DFT results

Formula, Symmetry, Theory, Remark, Net magnetic moment [μB/atom]
AlSi3, "Pmma, No. 51", r²SCAN, -, 0.00
Na3AlOs2Si2O12, "I4_1/acd, No. 142", r²SCAN, -, 0.00
ScZrFe3Ru, "R3m, No. 160", GGA-PBEsol, -, 0.78
Cs4BiCu6SbF22, "Pm, No. 6", r²SCAN+U, the magnetic order is undecided, 0.06
ZrAu2Al2, "I4/mmm, No. 139", r²SCAN, -, 0.17
SrB4O7, P21212, HSE, -, 0.00
PrZn3WN5, "Ima2, No. 46", r²SCAN, 4f moments left out, 0.00
Ga3Al2N5, "P2_1, No. 4", r²SCAN, -, 0.00
Co2PtS3, "P4_2/mmc, No. 131", r²SCAN+rVV10, -, 0.00
MnFeIn2O6, "R3m, No. 160", r²SCAN+U, -, 0.00
Pt2GaSe5F, C2/m, r²SCAN+rVV10, -, 0.00
Ni7O8, "Fm-3m, No. 225", HSE, -, 0.00
ScIn3O3, "P31m, No. 157", r²SCAN, -, 0.00
CrCoIrPdPtZn3, P4mm, r²SCAN, -, 0.34
CoCrF7, "C2/m, No. 12", HSE06+D3, -, 0.00
CaSc2SiSe6, "P-1, No. 2", r²SCAN+rVV10, -, 0.00
BaPtS3, "Pnma, No. 62", r²SCAN, -, 0.00
SnMoN2, "Pbca, No. 61", r²SCAN+rVV10, -, 0.00
TiV2S7, "P-1, No. 2", HSE06+D3, -, 0.20
WGaSi, "P222, No. 16", r²SCAN, -, 0.00
CoHf2Se6, "P-3m1, No. 164", r²SCAN+rVV10, the magnetic order is undecided, 0.02
LaYNiS5, C2/m, r²SCAN+rVV10, the magnetic order is undecided, 0.00
CoRhBi2, "Pmm2, No. 25", r²SCAN+rVV10, -, 0.47
LiMnCrO4, "P3_121, No. 152", r²SCAN+U, -, 0.00
LiFeSe2, "Cm, No. 8", HSE, -, 0.00
Ti3Nb2Sb, "Pmm2, No. 25", r²SCAN, the magnetic order is undecided, 0.00
Sr4ScHO5, I-4, r²SCAN, -, 0.00
ZnInTe, "Pc, No. 7", r²SCAN+rVV10, -, 0.00
Ca3Co3Fe2O12, "Ia-3d, No. 230", r²SCAN+U, -, 0.25
SrAs3, C2/m, r²SCAN+rVV10, -, 0.00
LuTiO3 perovskite, -, r²SCAN+U, -, 0.20
ZrNb2Fe5, "P6_3mc, No. 186", r²SCAN, -, 1.25